Computed values

crystal & case & functional & remark & result \\
\hline
Ti vacancy in a stack of monoclinic ZrO2(010) between TiN(001) electrodes with 5.5 more O per nm² & in the electrode's outer plane at interface 1, at a site bonded to 5 N + 1 O, 9.2×10¹³ per cm² & DFT-PBEsol & one site in one model; not checked against measurements & formation energy at the electrode's Fermi level (against hcp Ti) 5.04 eV \\
SiH2Cl2 adsorbed on the clean β-Si3N4(0001) surface & coverage 0.67 per nm², reacted: split into SiH2Cl (on N and Si) and Cl (on Si), 1 Si-Cl bond opened & HSE06-D3//r2SCAN+rVV10 & not checked against measurements; the surface is metastable, as it has a lower form; other products may be lower & adsorption energy of the reacted state relative to the gas-phase molecule (negative if exothermic) -4.28 eV \\
near-interface N vacancy in Al2O3/GaN(0001) & 4.1 Å into the GaN from interface 1, the Ga face, (0001), of GaN against Al2O3, total charge +2, reaction: H in the N vacancy → the vacancy + H on a nearby anion & r2SCAN + harmonic transition-state theory & one path at one site in one model; the products have a lower arrangement; only H's modes are counted; no tunnelling; not checked against measurements & hydrogen/deuterium rate ratio of the back reaction at 125 °C 4.2; hydrogen/deuterium rate ratio of the back reaction at 400 °C 2.4 \\
gaseous InH(NH2) & name: amidohydridoindium & PBE0-D3(BJ)//ωB97X-D3(BJ) & not checked against measurements; a structure keeps a stray imaginary mode & adiabatic ionization energy 6.63 eV; adiabatic electron affinity (AEA) 1.45 eV; vertical detachment energy of the anion 1.72 eV \\
gaseous HfI4 in the saturated vapor over solid HfI4 & chain structure, space group C2/c, 4 formula units per primitive cell & rev-vdW-DF2 & this method missed its lab check on differences between like compounds; melting and decomposition are ignored; the crystal's vibrations may need more k-points; this functional's sublimation energies depend on the pseudopotentials & mol. frac. at temp. where VP is 1 Torr 1 \\
gas-phase silylation Al(CH3CH(CH3)O)(CH3)2 + Si2H6 → Al(CH3CH(CH3)O)(SiH3)(CH3) + SiH3CH3 & - & transition-state theory with Eckart tunneling on r2SCAN-D4//ωB97X-D3(BJ) & not checked against measurements & log10 of the high-pressure-limit rate constant (cm³ molecule⁻¹ s⁻¹) at 100 °C -34.4; log10 of the high-pressure-limit rate constant (cm³ molecule⁻¹ s⁻¹) at 200 °C -30.6; log10 of the high-pressure-limit rate constant (cm³ molecule⁻¹ s⁻¹) at 300 °C -28.0; log10 of the high-pressure-limit rate constant (cm³ molecule⁻¹ s⁻¹) at 400 °C -26.2 \\
amorphous In-Ga-Zn oxide (In:Ga:Zn = 3:1:1) & In atom (bonded to 6 O at 2.05 to 2.47 Å), defect-free, quenched sample 1 & r2SCAN with semicore states & such values missed their lab check, which had only other elements; a learned potential made the glass & ¹¹⁵In NMR quadrupolar coupling parameter C_Q 307 MHz \\
isolated Mn atom adsorbed at the B-type ledge of Cu(111) (triangular microfacet geometry) & - & transition-state theory on RPBE with r2SCAN+rVV10's prefactor & the same calculation in r2SCAN+rVV10 missed its lab check on barriers; the prefactor is assumed, and may be tenfold off & Γ_ex per path for step descent at 25 °C 6.5e+09 s⁻¹; Γ_ex per path for step descent at 100 °C 2e+10 s⁻¹; Γ_ex per path for step descent at 250 °C 6.9e+10 s⁻¹ \\
a-InGaZnO (In:Ga:Zn = 1:2:1) & Ga atom (bonded to 4 O at 1.80 to 1.85 Å) (the higher in coupling of 2 such), defect-free, quenched sample 3 & r2SCAN with semicore states & such values missed their lab check; a learned potential made the glass & ⁷¹Ga C_Q -10.7 MHz \\
the reaction Mo(N(CH3)2)4* + O* → Mo(CH3NCH2)(N(CH3)2)3* + OH* on Mo(321) & - & RPBE//rev-vdW-DF2 & - & activation energy E_a (reference: reactants adsorbed separately) 0.64 eV \\
hydrogenated amorphous silicon, with 10% H (modelled as H12Si108) & reaction Si-Si + NH3 → Si-NH2 + H-Si of one molecule with one Si-Si bond, at one 2.33 Å bond picked as typical, with the attacked Si bonded to 4 Si, and the leaving Si to 4 Si at angles of 98°, 99° and 102° to the bond, with the molecule beside it, before it reacts & r2SCAN+rVV10 & a learned potential made the glass & Bader effective charge of the Si being attacked -0.08 e; q_Bader(leaving Si) 0.22 e; Bader effective charge of the N atom originating from the molecule -1.20 e; Bader charge on the transferred H atom 0.40 e \\
gas-phase reaction S(NEt2)2 → SH(NEt2) + EtN=CHMe & - & ωB97M-V//PBE0-D3(BJ) & not checked against measurements; unsure, as CCSD(T) disagrees & one-step enthalpy of the transition state relative to the reactants at 298 K 231.2 kJ mol⁻¹; activation Gibbs energy ΔG‡ at 298 K and 1 bar for a single step 232 kJ mol⁻¹; activation Gibbs energy ΔG‡ at 500 K and 1 bar for a single step 232 kJ mol⁻¹; activation Gibbs energy ΔG‡ at 700 K and 1 bar for a single step 232 kJ mol⁻¹ \\